Li$_{11}$Ta$_3$O$_9$F$_4$ (space group Cm) | r²SCAN+rVV10 | calculated Kane energy of the transition across the least direct gap 0.09 eV
Ba$_3$CuZnSb$_3$ (space group R3) | r2SCAN meta-GGA | calculated Kane energy of the transition across the least direct gap 0.21 eV
NaBa$_2$Mg$_2$Sb$_2$As (space group P6$_3$/mmc), gap: HSE06, wavelength: 589, thickness: 50 | r2SCAN meta-GGA | calculated Kane energy of the transition across the least direct gap 0.00 eV
FeOCl-type zirconium nitride iodide | r²SCAN+D4 | calculated Kane energy of the transition across the least direct gap 0.55 eV | calculated height of the onset of absorption above the band gap 0.24 eV